DFT results

| crystal | case | theory | remark | result |
|---|---|---|---|---|
| V_O near the interface of amorphous Al2O3 deposited on monolayer WSe2 | 1.7 Å into the amorphous Al2O3 from interface 1, total charge +1, reaction: H in the O vacancy → the vacancy + H on a nearby anion | HSE06+D3(BJ) | one path at one site in one model; may include a change elsewhere in the stack; not checked against measurements | forward barrier height 1.48 eV; reverse energy barrier 1.21 eV; reaction energy 0.28 eV |
| regular Si–Si bond near the Si(001)/SiO2 interface | 0.2 Å into the amorphous SiO2 from interface 2, total charge 0, reaction: Si-Si + HCl → Si-Cl + H-Si | hybrid DFT (HSE06) | one path at one site in one model; an end point may not be fully relaxed; more than one step, with one saddle converged; not checked against measurements | forward barrier height 2.70 eV |
| dangling bond of O3≡Si• type near the SiO2/Si0.75Ge0.25(001) interface (Si0.75Ge0.25 strained to Si) | 3.6 Å into the amorphous SiO2 from interface 2, total charge 0, reaction: Si-H + HF → Si-F + H2 | RPBE | one path at one site in one model; not checked against measurements | forward barrier height 1.55 eV |
| AsGaIn≡As• near Al2O3 on As-terminated In0.5Ga0.5As(001) | 1.3 Å into the In0.5Ga0.5As from interface 1, the upper As-terminated (001) face of In0.5Ga0.5As against Al2O3, total charge 0, reaction: As-H + HF → As-F + H2 | DFT (r2SCAN) | one path at one site in one model; an end point may not be fully relaxed; more than one step, with one saddle converged; the path dips below its start; not checked against measurements | forward barrier height 1.32 eV |
| oxygen vacancy (V_O) in the vicinity of the Al2O3/Al0.25Ga0.75N(0001) interface | 4.8 Å into the amorphous Al2O3 from interface 1, the Ga face, (0001), of Al0.25Ga0.75N against Al2O3, total charge +1, reaction: H in the O vacancy → the vacancy + H on a nearby anion | DFT (r2SCAN) | one path at one site in one model; not checked against measurements | forward barrier height 2.44 eV; reverse energy barrier 0.61 eV; reaction energy 1.83 eV |
| N dangling bond (backed by two Si) near the interface of Si3N4 on Si(001) | 1.6 Å into the amorphous Si3N4 from interface 2, total charge 0, reaction: N• + H2 → N-H + H | r²SCAN+rVV10 | one path at one site in one model; the bonds that change differ from those named; the released atom ends up bonded, not free; a carrier stays in the bands, so the reacting atoms have another charge; not checked against measurements | forward barrier height 0.20 eV; reverse energy barrier 0.57 eV; reaction energy -0.37 eV |
| near-interface Si dangling bond with three Si back-bonds at HfSiO4/Si(001) | 0.6 Å into the Si from interface 1, the upper (001) face of Si against HfSiO4, total charge 0, reaction: Si-H → bare Si + H in a nearby bond | hybrid DFT (HSE06) | one path at one site in one model; this method missed its lab check | forward barrier height 2.54 eV; reverse energy barrier 0.99 eV; reaction energy 1.55 eV |
| a regular Si-O bond near the interface of SiO2 on GaN(1-100) | 1.3 Å into the amorphous SiO2 from interface 1, total charge 0, reaction: Si-O + H2 → Si-H + H-O | r²SCAN+rVV10 | one path at one site in one model; not checked against measurements | forward barrier height 2.88 eV; reverse energy barrier 1.34 eV; reaction energy 1.55 eV |
| oxygen vacancy (V_O) close to the interface between amorphous Al2O3 and amorphous InGaZn4O7 | 0.1 Å into the amorphous Al2O3 from interface 1, total charge +2, reaction: H in the O vacancy + H on a nearby anion → the vacancy + H2 | hybrid DFT (HSE06) | one path at one site in one model; an end point may not be fully relaxed; more than one step, with one saddle converged; the path dips below its start; not checked against measurements | forward barrier height 0.46 eV |
| O vacancy close to the Si(001)/Si4O5N2 interface | 4.7 Å into the amorphous Si4O5N2 from interface 1, total charge 0, reaction: among the atoms of Si-Si + a free H atom, a step that forms Si-H | HISS | one path at one site in one model; a more direct path may be much lower; the start was held apart, and is no minimum; a doubtful saddle; no saddle lies above both ends; not checked against measurements | forward barrier height 0.00 eV |
| Si dangling bond with two C back-bonds and one N back-bond near the nitridated SiO2/4H-SiC(11-20) interface | 0.6 Å into the 4H-SiC from interface 2, total charge 0, reaction: Si-H → H in one of that atom's back bonds | DFT (r2SCAN) | one path at one site in one model; the same calculation in HSE06 missed its lab check | forward barrier height 3.08 eV; reverse energy barrier 0.38 eV; reaction energy 2.70 eV |
| oxygen vacancy (V_O) close to the interface between amorphous HfO2 and amorphous In3GaZn2O8 | 0.0 Å into the amorphous HfO2 from interface 2, total charge +2, reaction: H in the O vacancy + H on a nearby anion → the vacancy + H2 | hybrid DFT (HSE06) | one path at one site in one model; the reactants have a lower arrangement; not checked against measurements | forward barrier height 0.35 eV; reaction energy 0.22 eV |
| regular O atom near the interface of amorphous Al2O3 on ZnO(11-20) | 1.7 Å into the amorphous Al2O3 from interface 1, total charge +1, reaction: O-H → H on another O, sought towards the channel's middle | hybrid DFT (HSE06) | one path at one site in one model; not checked against measurements | forward barrier height 0.21 eV; reverse energy barrier 0.09 eV; reaction energy 0.11 eV |
| V_O near the interface of amorphous Al2O3 deposited on monolayer MoS2 | 1.5 Å into the amorphous Al2O3 from interface 1, total charge +1, reaction: H in the O vacancy → the vacancy + H on a nearby anion | HISS | one path at one site in one model; may include a change elsewhere in the stack; not checked against measurements | forward barrier height 2.99 eV; reverse energy barrier 1.55 eV; reaction energy 1.44 eV |
| N DB with two Si back bonds and one Ga back bond near the Si3N4/Al0.25Ga0.75N interfaces on the polar faces | 1.4 Å into the amorphous Si3N4 from interface 1, the metal face, (0001), of Al0.25Ga0.75N against Si3N4, total charge +1, reaction: N-H + H on an anion → bare N + H2 | HISS | one path at one site in one model; a lower spin state wasn't relaxed; not checked against measurements | forward barrier height 5.53 eV; reverse energy barrier 0.16 eV; reaction energy 5.37 eV |
| O vacancy close to the Ge(001)/GeO2 interface | 0.6 Å into the amorphous GeO2 from interface 1, total charge 0, reaction: Ge-Ge + H2 → Ge-H + H-Ge | RPBE | one path at one site in one model; the bonds that change differ from those named; may include a change elsewhere in the stack; not checked against measurements | forward barrier height 0.79 eV; reverse energy barrier 1.25 eV; reaction energy -0.46 eV |
| regular O atom near the interface between a-Al2O3 and the bixbyite-structure In2O3(001) beneath it | 1.9 Å into the amorphous Al2O3 from interface 2, total charge +1, reaction: O-H → H on another O, sought towards the channel's middle | DFT (r2SCAN) | one path at one site in one model; not checked against measurements | forward barrier height 0.28 eV; reverse energy barrier 0.77 eV; reaction energy -0.48 eV |
| oxygen vacancy (V_O) close to the interface between amorphous SiO2 and amorphous InGaZnO4 | 0.3 Å into the amorphous SiO2 from interface 1, total charge +2, reaction: H in the O vacancy + H on a nearby anion → the vacancy + H2 | DFT (r2SCAN) | one path at one site in one model; the H2 is bound to the site; a doubtful saddle; no saddle lies above both ends; not checked against measurements | forward barrier height 1.88 eV; reverse energy barrier 0.00 eV |
| N dangling bond bonded to two Si, close to the interface of Si3N4 on polar GaN faces | 2.7 Å into the amorphous Si3N4 from interface 1, the Ga face, (0001), of GaN against Si3N4, total charge 0, reaction: N-H + H′2 → N-H′ + HH′ | RPBE | one path at one site in one model; the bonds that change differ from those named; more than one step, with one saddle converged; not checked against measurements | forward barrier height 0.17 eV; reverse energy barrier 1.28 eV |
| near-interface regular oxygen atom, a-HfO2 on a-InGaZnO4 | 4.0 Å into the amorphous InGaZnO4 from interface 1, total charge +1, reaction: O-H → H on another O, sought towards the channel's middle | hybrid DFT (HSE06) | one path at one site in one model; an end point may not be fully relaxed; may include a change elsewhere in the stack; the path dips below its start; the reactants have a lower arrangement; the start differs between HSE06 and r2SCAN; not checked against measurements | forward barrier height 0.10 eV; reaction energy -0.31 eV |
| oxygen vacancy (V_O) close to the interface between amorphous HfO2 and amorphous In2O3 | 0.0 Å into the amorphous HfO2 from interface 1, total charge +2, reaction: H in the O vacancy + H on a nearby anion → the vacancy + H2 | HISS | one path at one site in one model; the start differs between HSE06 and r2SCAN; not checked against measurements | forward barrier height 1.23 eV; reaction energy 1.06 eV |
| Si2N2O/Si(001) interface | Si dangling bond (backed by three Si, a centre of the Pb family) near the interface, 0.8 Å into the Si from interface 1, total charge 0, reaction: Si-H + H2O → Si-OH + H2 | DFT (r2SCAN) | one path at one site in one model; the bonds that change differ from those named; not checked against measurements | forward barrier height 2.06 eV; reverse energy barrier 2.29 eV; reaction energy -0.23 eV |
| oxygen vacancy (V_O) close to the interface between amorphous Al2O3 and amorphous InGa3Zn2O8 | 4.9 Å into the amorphous InGa3Zn2O8 from interface 1, total charge 0, reaction: the O vacancy + H2 → 2 H on its cations | r²SCAN+rVV10 | one path at one site in one model; not checked against measurements | forward barrier height 0.82 eV; reverse energy barrier 1.05 eV; reaction energy -0.23 eV |
| As dangling bond (back-bonded to two Ga) near the Al2O3/As-terminated GaAs(001) interface | 0.7 Å into the GaAs from interface 1, the upper As-terminated (001) face of GaAs against Al2O3, total charge 0, reaction: among the atoms of As• + HF, a step that breaks As-As, O-Al and F-H and forms As-H, As-As and Al-F | HISS | one path at one site in one model; a more direct path may be much lower; an end point may not be fully relaxed; may include a change elsewhere in the stack; not checked against measurements | forward barrier height 0.37 eV |